DFT results

With DFT (PBEsol), we obtain for CuGeAsTe in R3m an average volume per atom of 24.2 A^3/atom.